Q: What does r2SCAN meta-GGA give for Y16O21(O2)3 (R3) (no spin)?
A: The volume per atom is 14.4 Å^3/atom.